Simulation summary

Q: What does r2SCAN+rVV10//rev-vdW-DF2 give for the reaction HCOOH* → COOH* + H* on Ru(0001) precovered with 1.9 (MeCp) per nm² (1.59 nm² cell) (remark: the same calculation in rev-vdW-DF2 missed its lab check on clean surfaces' barriers)?
A: The activation barrier from the adsorbed reactant is 0.06 eV and the reverse activation barrier from the separately adsorbed products is 1.19 eV.

Task: estimate the HSE06 result for arsenic on the gallium site near the HfO2/GaAs(110) interface (4.9 Å into the GaAs from interface 2, the lower (110) face of GaAs against HfO2, at a site bonded to 4 As) (remark: one site in one model; this method missed its lab check).
Answer: isotropic As-75 hyperfine coupling of the atom with the most spin (charge state +1) 280.8 MHz

Q: What does CCSD(T)//ωB97X-D3(BJ) give for gaseous CrO2Et2 (name: diethyldioxochromium) (remark: not checked against measurements; a large triples correction)?
A: The vertical electron affinity is 1.68 eV and the anion vertical detachment energy is 2.60 eV.

Task: estimate the r2SCAN with semicore states result for an In atom (bonded to 5 O at 2.09 to 2.17 Å) in amorphous In-Zn-O with In:Zn = 5:1 (defect-free, quenched sample 7) (remark: such values missed their lab check, which had only other elements; a learned potential made the glass).
Answer: quadrupole coupling C_Q of ¹¹⁵In 234 MHz

Q: What does r2SCAN+rVV10 give for wurtzite-structure AlN containing 8.33 at.% beryllium and 8.33 at.% tin relative to total cations (stress-free, one quasi-random Al40Be4Sn4N48 cell, uniform polarization reversal through the layered hexagonal structure)?
A: The volume per cation site (at the transition state) is 19.97 Å³, the c/a ratio (at the transition state) is 1.303 and the theoretical band gap (at the transition state) is 2.57 eV.

Task: estimate the RPBE-D3(0) on r2SCAN+rVV10 geometries result for one Se atom on free-standing pristine monolayer 1H-WS2 (remark: barely checked against measurements).
Answer: binding energy (at its deepest site, against the free atom, positive if bound) 1.39 eV

Task: estimate the B3LYP-D4/C-PCM result for the second intermediate in the aqueous cleavage of the Si-O bond of SiF3-OAl(OH)3⁻ (a cluster model of a silicate of Al) by HF (3 further explicit waters, etchant at 1 mol/L, associative path; at this point: adduct).
Answer: Si-O distance (bond to the leaving group) 1.694 Å

Q: What does PBEsol ΔSCF on r2SCAN geometries give for the Zn_In-Zn_In complex in c-indium oxide (charge 0, on the In site with 6 O at 2.13 to 2.23 Å, atom: Zn with 6 O at 2.02 to 2.33 Å, part of the defect) (remark: such values missed their lab check, which had only other elements)?
A: The core-level Zn 2p binding-energy shift (relative to Zn on In's site at charge -1) is 0.49 eV.

Task: estimate the r²SCAN result for an O atom (bonded to 1 In and 2 Ga; 2.94 Å from the defect) at an O vacancy (charge 0; the missing O was bonded to 3 Ga; nearest metals Ga at 1.5 Å, Ga at 1.6 Å, Ga at 2.3 Å, In at 3.5 Å and Ga at 3.7 Å) in amorphous In-Ga-O with In:Ga = 1:5 (remark: such values missed their lab check; a learned potential made the glass; the sign means little, as η is near 1).
Answer: quadrupole coupling C_Q of ¹⁷O 5.09 MHz and field-gradient asymmetry η 0.97

Q: What does harmonic transition-state theory on r2SCAN+rVV10//rev-vdW-DF2 give for the reaction Hf(HN(CH3)2)(N(CH3)2)2(NH2)* → Hf(N(CH3)2)2(NH2)* + HN(CH3)2* on Hf/N-terminated HfN(100) (remark: the same calculation in rev-vdW-DF2 missed its lab check on barriers; the barrier may be far too high, as the top wasn't joined to the reactant; no saddle, as the path falls straight to the products)?
A: The log10 of the forward rate constant in s⁻¹ (200 °C) is 6.2, the log10 of the forward rate constant in s⁻¹ (300 °C) is 7.7, the log10 of the forward rate constant in s⁻¹ (400 °C) is 8.7 and the log10 of the backward rate constant in s⁻¹ (300 °C, per site at unit coverages) is 6.3.

Task: estimate the LC-ωPBE-D3(BJ)/SMD//B3LYP-D4 result for aqueous-phase Si-N cleavage by HF + H3PO4 in SiF3-N(SiH3)2 (SiN cluster model) (3 further explicit waters, etchant at 1 mol/L, its parts already together, associative path) (remark: this method missed its lab check; the change with temperature is unreliable; another of the molecules may react from a side branch more easily; ωB97M-V's Si-N barriers are far below those from measured etch rates).
Answer: log10 of the Eyring rate per bond in s⁻¹ (80 °C, 1 mol/L of preassociated etchant) 6.2

Q: What does r2SCAN+rVV10 give for the etch step (*Ge)GeF3 → *GeF + GeF2(g) (GeF2 leaving; once the site has reacted with 2 HF) on Ge(111), with one H on each top Ge atom (1.25 nm² cell) (remark: this method missed its lab check on desorption; may include the relief of strain in an etched pit)?
A: The reaction energy (to the separated products) is 1.07 eV.

Q: What does HISS + one-dimensional multiphonon theory with HSE06 coupling give for N on O's site in anatase TiO2 (space group I41/amd) (net spin 2 μB at charge +3 and 1 μB at charge +2, in a metastable form at charge +3) (remark: one charge is never the lowest (negative U); a lower electronic state was found; one vibration describes it poorly; other routes probably dominate; depends on where the coupling is taken; such values missed their lab check badly, and real capture can be far faster)?
A: The direct multiphonon capture cross-section at 300 K (electron capture at charge +3) is 6.1e-18 cm².

Task: estimate the r2SCAN with semicore states result for an O atom (bonded to 1 In, 1 Ga and 2 Zn at 1.85 to 2.23 Å) in InGaZnO4 quenched into the amorphous state at 3 K ps⁻¹ (defect-free, quenched sample 6) (remark: such values missed their lab check; a learned potential made the glass).
Answer: quadrupole coupling C_Q of ¹⁷O -2.27 MHz

Q: What does LAK on r2SCAN geometries give for an In atom (bonded to 5 O at 2.06 to 2.32 Å) in amorphous In-Ga oxide (In:Ga = 3:1) (defect-free, quenched sample 6) (remark: such values missed their lab check, which had only other elements; a learned potential made the glass)?
A: The quadrupole coupling C_Q of ¹¹⁵In is 132 MHz.

Q: What does r²SCAN give for an O atom (of a hydroxyl; neighbours Ga at 1.89 Å (which has 4 O), Zn at 2.02 Å (4 O), Zn at 2.20 Å (5 O); H at 1.007 Å; 1.01 Å from the defect) at interstitial H (charge +1; as a hydroxyl; nearest metals Ga at 2.4 Å, Zn at 2.5 Å, Zn at 2.5 Å, Ga at 2.6 Å and Ga at 2.8 Å) in amorphous Ga-Zn-O with Ga:Zn = 5:1 (remark: not checked against measurements; a learned potential made the glass; without the cell's charged background, about 0.2 eV higher per unit of positive charge; with the core hole its sign may differ)?
A: The initial-state O 1s binding-energy shift (relative to its element's mean in the defect-free film) is 0.73 eV and the initial-state O 1s binding-energy shift (relative to the same atom without the defect) is 1.63 eV.

Task: estimate the rev-vdW-DF2 result for Ir(CH2CHCH2)2(CH2CHCH) adsorbed on Ir(100).
Answer: shortest bond from adsorbate Ir to surface Ir 2.61 Å, shortest bond from adsorbate C to surface Ir 2.12 Å, longest C-C bond length within the adsorbate 1.49 Å and longest Ir-C bond length within the adsorbate 2.16 Å

Task: estimate the PBEsol on HSE06 geometries result for Be on B's site next to Si on B's site in h-BN (space group P63/mmc) (at the measured lattice, charge -1, spin 1/2, about C1 symmetry, nucleus: B with 3 N at 1.40 to 1.47 Å, 2.54 Å from the atom with the most spin) (remark: this charge is never the stable one).
Answer: isotropic ¹¹B hyperfine coupling a -0.90 MHz, axial ¹¹B hyperfine coupling b (A∥ = a + 2b) 1.34 MHz, quadrupole coupling eQVzz/h of ¹¹B 3.48 MHz and net spin on the atom (in its Voronoi cell) 0.015 electrons

Task: estimate the HSE06 on r2SCAN geometries result for an extra Ti atom in amorphous HfO2 (mean over cells' lowest sites) (remark: not checked against measurements; a learned potential made the glass).
Answer: transition level above valence band (+4/+3) 3.34 eV

Task: estimate the transition-state theory on PBEsol with r2SCAN+rVV10's prefactor result for an isolated V adatom on W(110) (remark: the same calculation in r2SCAN+rVV10 missed its lab check on barriers; functionals disagree on its spin).
Answer: rate per path of hopping in the easiest direction (25 °C) 300 s⁻¹, rate per path of hopping in the easiest direction (100 °C) 32000 s⁻¹, rate per path of hopping in the easiest direction (250 °C) 6.5e+06 s⁻¹ and rate per path of hopping in the easiest direction (400 °C) 1.2e+08 s⁻¹

Task: estimate the r2SCAN on HSE06 geometries result for the Li_Ga-Be_Ga complex in β-gallium oxide (charge -2, spin 1/2, on the Ga site with 4 O at a mean 1.84 Å and the Ga site with 6 O at a mean 2.00 Å, about C1 symmetry, nucleus: Ga with 4 O at 1.82 to 1.86 Å, 3.57 Å from the atom with the most spin) (remark: the isotropic part lacks core polarization; in a test radical the isotropic part was over 25% off the all-electron value).
Answer: isotropic ⁶⁹Ga hyperfine coupling a -11.9 MHz and axial ⁶⁹Ga hyperfine coupling b (A∥ = a + 2b) 0.45 MHz

Task: estimate the r2SCAN+rVV10 result for hexagonal La2O3(0001), initially bare, with 5.8 O per nm² each replaced by 2 F (1.20 nm² cell) (remark: a rebuilt layer, which a real surface needn't reach; from a provisional projection; the slab may be too thin).
Answer: mean F-La ICOHP (added F bonded to 3 La) -2.41 eV and mean F-La bond order ICOBI (added F bonded to 3 La) 0.28

Task: estimate the PBE0-D3(BJ)/SMD//B3LYP-D4 result for the aqueous oxidation of the Ge-Ge bond of Ge(OH)2-Ge on an edge of a ten-atom cage cut from germanium and capped with H, as on a (100) face (a cluster model of germanium) by H2O2 (3 further explicit waters, etchant at 1 mol/L, one-step oxidation) (remark: this method missed its lab check).
Answer: Gibbs energy of the reactant complex relative to the separated reactants (25 °C) 4.9 kJ/mol, Gibbs energy of the transition state relative to the separated reactants (2 Ge-O bonds form, Ge-Ge breaks and O-O breaks, 25 °C) 117.3 kJ/mol and Gibbs energy of the product complex relative to the separated reactants (25 °C) -342.8 kJ/mol

Task: estimate the RPBE result for tungsten carbide (space group P-6m2, no. 187) (WC-type structure, under a constant hydrostatic pressure of 8 GPa, in tension along [0001], other stresses relaxed, stress and strain counted from the hydrostatic state).
Answer: true tensile stress (at 1% tensile strain) 8.81 GPa, true tensile stress (at 2.5% tensile strain) 21.2 GPa, true tensile stress (at 5% tensile strain) 39.8 GPa, true tensile stress (at 7.5% tensile strain) 55.6 GPa, true tensile stress (at 10% tensile strain) 69.2 GPa and true tensile stress (at 12.5% tensile strain) 80.8 GPa